Calculated properties

## amorphous ternary oxide containing gallium and zinc in a mole ratio of 5 to 1, O atom (neighbours Ga at 1.84 Å (which has 4 O), Ga at 1.92 Å (5 O), Ga at 1.97 Å (5 O)), quench 3, defect-free, rearranged to lower energy, 1 eV broadening, energies calibrated to expt. ZnO peak
r²SCAN with half a core hole results
remark: not checked against measurements; a learned potential made the glass
O K-edge XANES peak cross-section (only peak): 1.29 Mb